crystal; symmetry; theory; remark; result
Tl2SrV3F12; No. 12; r2SCAN+U; -; total spin moment (SOC included) 2.99 μB per formula unit
Ti6CoNi5; No. 12; r²SCAN; -; "N_3d(E_F) of Ti in states/(eV·Ti atom) 0.78; N_3d(E_F) of Co in states/(eV·Co atom) 0.36; N_3d(E_F) of Ni in states/(eV·Ni atom) 0.48"
SrLaAgTe3; No. 63; r2SCAN+rVV10; elastically unstable; ρ 6.08 g cm⁻³
Nb12Pt3In; No. 47; r²SCAN; -; "N_4d(E_F) of Nb in states/(eV·Nb atom) 1.28; N_5d(E_F) of Pt in states/(eV·Pt atom) 0.57; N_5s(E_F) of In in states/(eV·In atom) 0.025; N_5p(E_F) of In in states/(eV·In atom) 0.19"
TiIr5Ga4; No. 123; r²SCAN; -; "intraband plasma frequency 2.85 eV; root-mean-square Fermi velocity 3.19 ×10⁵ m/s; ρ_0λ product 21.4 ×10⁻¹⁶ Ω m²; minimum plasma frequency 1.13 eV; largest principal value of ω_p 3.40 eV; resistivity–mean free path product along the best axis 15.0 ×10⁻¹⁶ Ω m²"
Sc3Rh2; P4/mmm; r²SCAN; -; "average Bader volume of Sc 14.0 Å³; average Bader volume of Rh 24.5 Å³"
Sr12Zn2Co6O25; No. 12; r2SCAN+U; -; net spin moment 0.0 μ_B/atom
SrFeN2; No. 2; r²SCAN; -; "bulk/shear modulus ratio 3.19; v_l 4.84 km/s; v_t 2.28 km/s; average sound velocity 2.56 km/s; Debye characteristic temperature 314 K; glass limit of κ_lat 0.88 W/m-K"